Simulation summary

a Ga vacancy with added 3 H near the interface of amorphous SiO2 on amorphous InGaZnO4, 2.6 Å into the amorphous InGaZnO4 from interface 1; TASK (remark: one site in one model; a metastable level in HSE06; the glass itself may hold the carrier; includes a wider rearrangement of the stack; the same calculation in HSE06 missed its lab check); transition level above valence band of amorphous InGaZnO4 (+2/+1): 0.87 eV